Calculated properties

Calculations on ZnAl5 [Cmmm, #65] with r²SCAN yield a calculated band gap of 0.00 eV.

Calculations on Y5Cu2Al [I4/mcm, #140] with r²SCAN yield a magnetisation of 0.056 T and a spin polarisation at Fermi level of -2 %.

Calculations on Sc2PdZn [Fm-3m, #225] with r²SCAN yield an interband ε2 (3 eV) of 8.4 and an interband ε2 (5 eV) of 9.2.

Calculations on Li2ScPaTe4 [P2/m, #10] with r2SCAN+rVV10 yield a mean Bader charge (Li) of 0.90 e, a mean Bader charge (Sc) of 1.64 e, a mean Bader charge (Pa) of 1.74 e and a mean Bader charge (Te) of -1.30 e.

With r²SCAN, we obtain for Na2AgAs [Cmcm, #63] an elastic constant (C11) of 64.2 GPa, an elastic constant (C12) of 8.8 GPa, an elastic constant (C13) of 6.3 GPa, an elastic constant (C22) of 66.9 GPa, an elastic constant (C23) of 31.6 GPa and an elastic constant (C33) of 68.9 GPa.

With r²SCAN, we obtain for SrSnS3 [Cmcm, #63] a volume of 23.1 Å³ per atom.

Calculations on the 121Sb Mössbauer resonance in Pd8PtSb2 [Immm, #71] with r²SCAN yield an isomer shift against InSb (Sb) of 1.83 mm/s, a quadrupole coupling (Sb) of 0.48 mm/s, a field gradient Vzz (Sb) of -1.10 ×10²¹ V/m² and a field gradient's asymmetry (Sb) of 0.82.

Calculations on ZrTiZnIn [P4mm, #99] with r²SCAN yield a field gradient Vzz (In) of -12.8 ×10²¹ V/m², a field gradient's asymmetry (In) of 0.00, a quadrupole coupling size (In) of 239 MHz and a highest NQR line (In) of 39.9 MHz.